[optB88-vdW//rev-vdW-DF2] reaction TiCpCl3* + Si* → TiCpCl2* + SiCl* on Si-terminated C54-TiSi2(111) (remark: this method puts whole depositions too far uphill; the surface itself rearranges): reaction energy (each species adsorbed separately) = -0.18 eV
[r2SCAN+rVV10] amorphous Al2O3 film surface with an areal OH density of 7.2/nm², reaction [CHO2]* + MoCl5 → Cl* + [CHO2]MoCl4* at a full inhibitor layer of HCOOH (bound by HCOOH + OH* → CHO2* + H2O; 4.5 per nm²), less one molecule per cell,, supercell area of 1.11 nm² (remark: not checked against measurements; one patch of a glass that a learned potential made; other bonds change too; the slab has a lower form): reaction energy (from the separated reactants to the adsorbed products) = -0.35 eV
[RPBE//rev-vdW-DF2] the reaction HCN* → CH* + N* on Al/Rh-terminated RhAl(110) (remark: not checked against measurements): reaction energy (each species adsorbed separately) = 0.94 eV
[optB88-vdW//rev-vdW-DF2] the reaction MoO2Cl2* → MoO2Cl* + Cl* on Mo(111) (remark: this method puts whole depositions too far uphill): reaction energy (each species adsorbed separately) = -0.68 eV
[RPBE//rev-vdW-DF2] reaction Mo(OH)* → Mo* + OH* on Mo/N-terminated β-Mo2N(001) (remark: this method puts whole depositions too far uphill): reaction energy (each species adsorbed separately) = 0.99 eV
[r2SCAN+rVV10] silicon (100)-(2×1) with a single fluorine on each dimer atom, etch step (*O)(*Si)(*SiF)SiF + F(g) → (*Si)(*SiF)SiF2 + *O• (F• breaking the Si-O back bond, from the Si side; O inserted in one of its back bonds), cell area 1.18 nm² (remark: not checked against measurements; other bonds change too): reaction energy (from the separated reactants to the product) = -2.97 eV, reaction energy (from the separated reactants to the product, at the best site found) = -3.00 eV
[optB88-vdW//rev-vdW-DF2] the reaction Co(Me-amd)* → Co(CH3NC(CH3)NCH2)* + H* on Co/Si-terminated CoSi(100), Me-amd: N,N'-dimethylacetamidinate (remark: this method puts whole depositions too far uphill): reaction energy (each species adsorbed separately) = 0.58 eV
[r2SCAN+rVV10//rev-vdW-DF2] the reaction Al(Me-amd)(CH3)2* → Al(CH3)2* + Me-amd* on Ru(10-11), Me-amd: N,N'-dimethylacetamidinate (remark: this method puts whole depositions too far uphill): reaction energy (each species adsorbed separately) = -0.21 eV
[r2SCAN+rVV10//rev-vdW-DF2] MoF_ads → Mo_ads + F_ads on Mo3Si(110), Si-terminated (remark: this method puts whole depositions too far uphill): reaction energy (each species adsorbed separately) = 0.50 eV
[RPBE//rev-vdW-DF2] the reaction cyclo[CCH2CH2CHCHCH2CH2CH]* → cyclo[CCH2CHCHCHCH2CH2CH]* + H* on Si-terminated IrSi(011) (axes b < a < c) (remark: not checked against measurements): reaction energy (each species adsorbed separately) = -0.14 eV
[optB88-vdW//r2SCAN+rVV10] bare W(110) surface, reaction Ru(dmbd)(CO)3 → C9H9O3Ru* + H* (by C-H scission; Ru(dmbd)(CO)3 = tricarbonyl(2,3-dimethylbutadiene)ruthenium), supercell area of 1.13 nm² (remark: not checked against measurements): reaction energy (from the separated reactants to the adsorbed products) = -4.66 eV
[RPBE//rev-vdW-DF2] conversion of adsorbed CH2CHCH and adsorbed oxygen into adsorbed CH2CCH and adsorbed OH on Cu(111) (remark: not checked against measurements): reaction energy (each species adsorbed separately) = -0.15 eV
[r2SCAN+rVV10//rev-vdW-DF2] C2H4(a) → CH2CH(a) + H(a) on the Si-terminated (112) face of the tetragonal polymorph of WSi2 (remark: not checked against measurements): reaction energy (each species adsorbed separately) = 0.11 eV
[optB88-vdW//rev-vdW-DF2] dissociation of adsorbed SiHCl2 into adsorbed SiHCl and an adsorbed Cl atom on Ni-terminated δ-Ni2Si(100) (axes b < a < c) (remark: not checked against measurements): reaction energy (each species adsorbed separately) = -0.06 eV
[RPBE//r2SCAN+rVV10] otherwise H-covered 4H-SiC(11-20), reaction BH2* → BH* + H* (decomposition of an adsorbed fragment; the group's H moves to a surface C atom that is bonded to its site) at two bonded surface atoms (Si-BH2 and bare C), 1.07 nm² cell (remark: not checked against measurements; other bonds change too; the initial surface has a lower form; the surface rearranged as it relaxed): reaction energy = 0.05 eV
[rev-vdW-DF2] bond-breaking step that turns adsorbed CH3CC into adsorbed CH2CC plus hydrogen adatom on Ni/Si-terminated NiSi(111) (remark: not checked against measurements): reaction energy (each species adsorbed separately) = -0.28 eV
[optB88-vdW//rev-vdW-DF2] the reaction Ti(CH3CH(CH2)CH3)Br3* → TiBr3* + CH3CH(CH2)CH3* on Al-terminated γ-TiAl(110) (remark: this method puts whole depositions too far uphill): reaction energy (each species adsorbed separately) = 0.20 eV
[r2SCAN+rVV10//rev-vdW-DF2] surface reaction Al(CH3)2* + CoCl2* ⟶ Al(CH3)2Cl* + CoCl* on the Al/Co-terminated CoAl(110) slab (remark: this method puts whole depositions too far uphill; the energy of spin polarization is rev-vdW-DF2's; the program warned about an electronic state; the slab's lower magnetic state isn't used): reaction energy (each species adsorbed separately) = -0.16 eV
[optB88-vdW//rev-vdW-DF2] the reaction Ni(CH3NC(CH3)NCH2)* → Ni* + CH3NC(CH3)NCH2* on Al/Ni-terminated NiAl(110) (remark: this method puts whole depositions too far uphill): reaction energy (each species adsorbed separately) = 0.09 eV
[RPBE//rev-vdW-DF2] cleavage of chlorine from surface-bound Al(C2H5)3Cl, with Al(C2H5)3 and Cl both staying adsorbed, on θ-CuAl2(001) terminated by aluminum (remark: this method puts whole depositions too far uphill): reaction energy (each species adsorbed separately) = 0.06 eV
[RPBE//rev-vdW-DF2] elementary step CHOH* + * → CH* + OH* on Ir(211) (remark: not checked against measurements): reaction energy (each species adsorbed separately) = -0.58 eV
[optB88-vdW//rev-vdW-DF2] surface reaction HI_ads → H_ads + I_ads on the Si termination of PtSi(011) (cell parameters b < a < c) (remark: not checked against measurements): reaction energy (each species adsorbed separately) = -1.94 eV
[ωB97M-V//r2SCAN+rVV10] amorphous SiO2 with 4.1 OH per nm², reaction O-[C4H12NSi]* + Hf(OiPr)4 → O-Hf(OiPr)3* + [C4H12NSi]OiPr (Hf(OiPr)4 = tetraisopropoxohafnium) at a full inhibitor layer of bis(dimethylamino)dimethylsilane (bound by SiMe2(NMe2)2 + H* → SiC4H12N* + C2H7N; 2.1 per nm²), less one molecule per cell,, 1.45 nm² cell (remark: not checked against measurements; one patch of a glass that a learned potential made; the reference layer relaxed to a lower form; the slab has a lower form): reaction energy (from the separated reactants to the adsorbed products) = -1.18 eV, reaction energy (from the separated reactants to the separated products) = -0.02 eV
[RPBE//rev-vdW-DF2] MoSi2(10-11) surface reaction PF2* → PF* + F* (hexagonal crystal structure, Si-terminated slab) (remark: not checked against measurements; the surface itself rearranges): reaction energy (each species adsorbed separately) = -0.39 eV
[RPBE//rev-vdW-DF2] elementary step CH3C(C)(CH2)NH2* + * → CH3C(C)NH2* + CH2* on Co(0001) (remark: not checked against measurements): reaction energy (each species adsorbed separately) = -0.13 eV
[RPBE//rev-vdW-DF2] reaction Me-amd* + O* → CH3NC(CH3)NCH2* + OH* on Ni(111), Me-amd: N,N'-dimethylacetamidinate (remark: not checked against measurements): reaction energy (each species adsorbed separately) = 0.14 eV
[HSE06-D3(BJ)//r2SCAN+rVV10] amorphous MoO3 with 4.1 OH/nm² (model of the native oxide on Mo), reaction Mo(NMe2)4 → Mo(NMe2)3* + NMe2* (with one of the surface's O pulled off it and onto the Mo; Mo(NMe2)4 = tetrakis(dimethylamido)molybdenum), supercell area of 1.46 nm² (remark: not checked against measurements; one patch of a glass that a learned potential made): reaction energy (from the separated reactants to the adsorbed products) = -3.43 eV
[optB88-vdW//rev-vdW-DF2] bond-breaking step that turns adsorbed AlH2 into adsorbed AlH plus hydrogen adatom on Al/Sc-terminated Al3Sc(111) (remark: this method puts whole depositions too far uphill): reaction energy (each species adsorbed separately) = -0.06 eV
[rev-vdW-DF2//r2SCAN+rVV10] pristine TiN(100), reaction [CH3O]* + Mo(NtBu)2(NMe2)2 → NMe2* + [CH3O]Mo(NtBu)2(NMe2) (Mo(NtBu)2(NMe2)2 = bis(tert-butylimido)bis(dimethylamido)molybdenum) at a full inhibitor layer of trimethoxy(propyl)silane (bound by Si(nPr)(OMe)3 → SiC5H13O2* + CH3O*; 1.7 per nm²), supercell area of 1.78 nm² (remark: not checked against measurements): reaction energy (from the separated reactants to the adsorbed products) = 0.45 eV, reaction energy (from the separated reactants to the separated products) = 0.73 eV
[rev-vdW-DF2] SiHF2(ads) → SiHF(ads) + F(ads) on Si-terminated TaSi2(10-12) (remark: not checked against measurements; the surface itself rearranges): reaction energy (each species adsorbed separately) = -0.02 eV
[optB88-vdW//rev-vdW-DF2] the reaction Al(CH2CHCH2)(N(CH3)2)* → Al(CH2CHCH2)* + N(CH3)2* on Al/Ir-terminated IrAl(110) (remark: this method puts whole depositions too far uphill): reaction energy (each species adsorbed separately) = 0.76 eV
[r2SCAN+rVV10//rev-vdW-DF2] formation of TiCl3* and HCl* from TiCl4* and H* on the silicon-terminated TiSi(210) surface (indexed with b < c < a) (remark: this method puts whole depositions too far uphill): reaction energy (each species adsorbed separately) = 1.10 eV